Simulation summary

compound  case  functional  thickness t measured between outermost atomic centres [angstrom]  average nearest-neighbor outward relaxation at the defect site [angstrom]  maximum change in position of a host atom [angstrom]
Cr3AlO4Cl4  neutral chromium vacancy (6-fold site) in a sheet, 24-site supercell  PBEsol  4.972  0.131  0.233